First-principles data

NaOH (caustic soda) [No. 11]
functional: PBE0@PBE
computed lowest direct bandgap: 5.947 eV